substitutional Mg on Ti sites at the (131) twin boundary of C54-TiSi2, Ti-site substitution at a distance of 0.4 Å from the boundary plane, 0.73 nm² per solute atom, lattice parameters ordered a < b < c by DFT-r2SCAN (remark: not checked against measurements) → solute segregation energy, referenced to a substitutional site in bulk TiSi2 (negative values favour segregation) -0.13 eV
Mo-for-Si substitutional defect at the coincidence heterointerface between C54 TiSi2(001) and Si-terminated 3C-SiC(111), 1 solute atom/0.59 nm², supercell matching 3:7 surface cells, rotation θ = 10.7°, ε(SiC) = 1.6%, 1%, with a < b < c by DFT-PBEsol (remark: not checked against measurements; an idealized interface, with no sites tried inside the SiC) → energy change on moving the solute from a substitutional site in bulk TiSi2 to the most stable segregation site -2.66 eV
Al-for-Si substitutional defect at the coincidence heterointerface between C54 TiSi2(001) and N-terminated wurtzite AlN(000-1), substituting on the most compressed Si site, one solute atom per 0.79 nm², matched at 4:9 surface cells, rotated by 0.1°, AlN strained by 2.5% and 1.9%, with a the shortest axis and c the longest by DFT-r2SCAN (remark: not checked against measurements; an idealized interface, with no sites tried inside the AlN) → solute segregation energy, referenced to a substitutional site in bulk TiSi2 (negative values favour segregation) 0.20 eV
Sb in place of Si at the coincidence-lattice heterointerface of C54 TiSi2(001) and Ta-terminated WC-type TaN(0001), substituting at Si site lying 1.0 Å from the interface plane, 1 solute per 1.38 nm² of interface area, 7:19 surface unit-cell matching, 4.2° relative rotation, TaN strains -1.2% and -1.8%, a ≤ b ≤ c axis order by DFT-r2SCAN (remark: not checked against measurements; an idealized interface, with no sites tried inside the TaN; the host has moments that may be an artifact) → solute segregation energy, referenced to a substitutional site in bulk TiSi2 (negative values favour segregation) -0.20 eV